Calculated properties

La2RhPt3Sb4 (P-4m2) was studied in DFT-r2SCAN, where its mean Bader charge (La) equals 1.64 e, its mean Bader charge (Rh) equals -0.73 e, its mean Bader charge (Pt) equals -1.18 e and its mean Bader charge (Sb) equals 0.25 e.

Within DFT-r2SCAN, PbAlIrO6 (P-31c, no. 163) is found to have a mean Bader charge (Pb) of 2.09 e, a mean Bader charge (Al) of 2.59 e, a mean Bader charge (Ir) of 2.12 e and a mean Bader charge (O) of -1.13 e.

Mg3Cr4(PO4)6 (P-1, no. 2) was studied in r²SCAN+U, where its mean Bader charge (Mg) equals 1.78 e, its mean Bader charge (Cr) equals 1.98 e, its mean Bader charge (P) equals 3.90 e and its mean Bader charge (O) equals -1.53 e.

Within DFT-r2SCAN, rubidium lanthanum tungstate (C2/m, no. 12) is found to have a mean Bader charge (Rb) of 0.88 e, a mean Bader charge (La) of 2.31 e, a mean Bader charge (W) of 3.07 e and a mean Bader charge (O) of -1.17 e.

Within DFT-r2SCAN, RbCaIrH6 (F-43m, no. 216) is found to have a mean Bader charge (Rb) of 0.75 e, a mean Bader charge (Ca) of 1.61 e, a mean Bader charge (Ir) of 0.01 e and a mean Bader charge (H) of -0.40 e.

Within DFT-r2SCAN, K6BaO4 (P6_3mc, no. 186) is found to have a mean Bader charge (K) of 0.78 e, a mean Bader charge (Ba) of 1.34 e and a mean Bader charge (O) of -1.50 e.

CdPd2PtO6 (Cmmm) was studied in DFT-r2SCAN, where its mean Bader charge (Cd) equals 1.35 e, its mean Bader charge (Pd) equals 1.46 e, its mean Bader charge (Pt) equals 1.11 e and its mean Bader charge (O) equals -0.90 e.

Within DFT-r2SCAN, cupric selenide (P6_3mc, no. 186) is found to have a mean Bader charge (Cu) of 0.50 e and a mean Bader charge (Se) of -0.50 e.

Within DFT-r2SCAN, CaScGa (Pnma, no. 62) is found to have a mean Bader charge (Ca) of 1.30 e, a mean Bader charge (Sc) of 1.32 e and a mean Bader charge (Ga) of -2.62 e.

MgTi5Co6 (Immm, no. 71) was studied in DFT-r2SCAN, where its mean Bader charge (Mg) equals 1.56 e, its mean Bader charge (Ti) equals 1.32 e and its mean Bader charge (Co) equals -1.36 e.

RbLiNpBr5 (C2/c, no. 15) was studied in r²SCAN+U, where its mean Bader charge (Rb) equals 0.88 e, its mean Bader charge (Li) equals 0.90 e, its mean Bader charge (Np) equals 2.01 e and its mean Bader charge (Br) equals -0.76 e.

Within DFT-r2SCAN, Sr2BiF2 (I4/mmm) is found to have a mean Bader charge (Sr) of 1.57 e, a mean Bader charge (Bi) of -1.39 e and a mean Bader charge (F) of -0.88 e.

Within DFT-r2SCAN, TiV3 (Fm-3m) is found to have a mean Bader charge (Ti) of 0.82 e and a mean Bader charge (V) of -0.27 e.

Within DFT-r2SCAN, Lu3Ru2Ge3 (Cmcm) is found to have a mean Bader charge (Lu) of 1.60 e, a mean Bader charge (Ru) of -1.07 e and a mean Bader charge (Ge) of -0.88 e.

Within DFT-r2SCAN, Pd8Ga2Ge (C2/m) is found to have a mean Bader charge (Pd) of -0.24 e, a mean Bader charge (Ga) of 0.68 e and a mean Bader charge (Ge) of 0.54 e.

Within DFT-r2SCAN, V6MnSi (Pm-3, no. 200) is found to have a mean Bader charge (V) of 0.43 e, a mean Bader charge (Mn) of -1.11 e and a mean Bader charge (Si) of -1.48 e.

Within DFT-r2SCAN, LaSc(PO4)2 (P-3m1) is found to have a mean Bader charge (La) of 2.31 e, a mean Bader charge (Sc) of 2.22 e, a mean Bader charge (P) of 3.90 e and a mean Bader charge (O) of -1.54 e.

Within DFT-r2SCAN, Ca3Sc2(SeO3)6 (R-3c, no. 167) is found to have a mean Bader charge (Ca) of 1.68 e, a mean Bader charge (Sc) of 2.15 e, a mean Bader charge (Se) of 2.05 e and a mean Bader charge (O) of -1.20 e.

Within DFT-r2SCAN, Sr8Al (I4/mmm, no. 139) is found to have a mean Bader charge (Sr) of 0.33 e and a mean Bader charge (Al) of -2.67 e.

Within r²SCAN+rVV10, C6H9N7O3 (P-1, no. 2) is found to have a mean Bader charge (C) of 0.95 e, a mean Bader charge (H) of 0.28 e, a mean Bader charge (O) of -1.20 e and a mean Bader charge (N) of -0.65 e.

Within DFT-r2SCAN, Ba2PbB6O12 (R-3, no. 148) is found to have a mean Bader charge (Ba) of 1.69 e, a mean Bader charge (Pb) of 1.49 e, a mean Bader charge (B) of 2.41 e and a mean Bader charge (O) of -1.61 e.

K2NaPO4 (I-4, no. 82) was studied in DFT-r2SCAN, where its mean Bader charge (K) equals 0.86 e, its mean Bader charge (Na) equals 0.88 e, its mean Bader charge (P) equals 3.84 e and its mean Bader charge (O) equals -1.61 e.

Cu2InF6 (Pnnm, no. 58) was studied in r²SCAN+U, where its mean Bader charge (Cu) equals 1.15 e, its mean Bader charge (In) equals 2.19 e and its mean Bader charge (F) equals -0.75 e.

Within r²SCAN+rVV10, C32H34 (P-1, no. 2) is found to have a mean Bader charge (C) of -0.02 e and a mean Bader charge (H) of 0.02 e.

Within DFT-r2SCAN, Ca2Y3Mg2 (Cmmm, no. 65) is found to have a mean Bader charge (Ca) of 0.89 e and a mean Bader charge (Mg) of -1.42 e.

Within r²SCAN+U, vanadium disulfate (P1, no. 1) is found to have a mean Bader charge (V) of 2.32 e, a mean Bader charge (S) of 4.08 e and a mean Bader charge (O) of -1.31 e.

La3AgAu3 (Imm2) was studied in DFT-r2SCAN, where its mean Bader charge (La) equals 1.54 e, its mean Bader charge (Ag) equals -0.65 e and its mean Bader charge (Au) equals -1.32 e.

Rh2ZnSn (P4/mmm) was studied in DFT-r2SCAN, where its mean Bader charge (Rh) equals -0.64 e, its mean Bader charge (Zn) equals 0.51 e and its mean Bader charge (Sn) equals 0.76 e.

Sn7TeBr12 (R-3, no. 148) was studied in r²SCAN+rVV10, where its mean Bader charge (Sn) equals 1.12 e, its mean Bader charge (Te) equals -0.75 e and its mean Bader charge (Br) equals -0.59 e.

Within DFT-r2SCAN, Pt5Cu (C2/m, no. 12) is found to have a mean Bader charge (Pt) of -0.09 e and a mean Bader charge (Cu) of 0.45 e.

Within DFT-r2SCAN, BaRhIn (Pnma, no. 62) is found to have a mean Bader charge (Ba) of 1.11 e, a mean Bader charge (Rh) of -1.17 e and a mean Bader charge (In) of 0.06 e.

CaSn3Se4 (Cmmm) was studied in r²SCAN+rVV10, where its mean Bader charge (Ca) equals 1.48 e, its mean Bader charge (Sn) equals 0.93 e and its mean Bader charge (Se) equals -1.07 e.